Computed values

With the learned potential PET-MAD, we obtain for calcite-type aluminum orthoborate a ΔE from this crystal to the lowest-energy alternative found by structure search of 42 meV per atom.